Simulation summary

AuV8 (space group I4/mmm, #139) was studied in PET-OMAD-S (machine-learned potential), where its ΔHf equals -0.04 eV atom⁻¹.

Within PBEsol+DMFT, Co5WTa6 (space group Immm, #71) (remark: not the ground state) is found to have a calculated band gap Eg of 0.00 eV.

A substitutional bismuth impurity at the tin site in Sn2ZnPt9 (space group P4/mmm, #123) (1 out of 8) was studied in DFT (r2SCAN), where its electronic density of states near the Fermi level (within about 0.4 eV) equals 0.497 states/eV per atom.

Within hybrid DFT (HSE06), Pb2HgS3 (space group C2/m) is found to have a volume of 26.0 Å^3/atom.

Within r²SCAN+D3(BJ), a substitutional tantalum impurity at the bismuth site (site 1 of 3) in nevskite (BiSe) (1 out of 18) is found to have an a-axis lattice constant of 4.208 Å, a c lattice constant of 23.14 Å, an average distance from the impurity site to the 6 nearest atoms of 2.658 Å and a change in average atomic volume of -1.294 %.

Neutral antisite gallium on the aluminum sublattice in AlGa3N4 (space group Pmm2, #25) (32-atom cell, chemical potentials of the pure elements) was studied in DFT (PBEsol), where its E_f equals 1.74 eV.

Within PET-OMat-S (machine-learned potential), a substitutional platinum impurity at the aluminum site in rhombohedral perovskite AlBiO3 (1 out of 8) is found to have an energy of substitution of 7.92 eV.

BiLa3O3 (space group C2/m, #12) was studied in DFT (r2SCAN), where its ΔHf equals -3.03 eV atom⁻¹.

A substitutional cadmium impurity at the tantalum site (4-fold site) in Ta5Si3 (space group Fmmm, #69) (1 out of 20) was studied in r²SCAN+SOC (remark: doubtful: it includes the strain energy of another functional's geometry), where its energy of substitution equals 3.41 eV.

Within DFT (LDA), Hg5InCa10 (space group Cmme, #67) (two widely spaced dopants) is found to have an electronic density of states near the Fermi level (within about 0.4 eV) of 0.952 states/eV per atom.

Sb substituting for As in Ga4N3As (space group Pm) (1 in 4) was studied in r²SCAN+rVV10, where its energy of substitution equals 2.24 eV.

A (110)-oriented surface of Zn4YSr3 (space group P4/mmm, #123) (thickness t = 13.2 Å) was studied in vdW-DF-C09, where its WF equals 1.68 eV.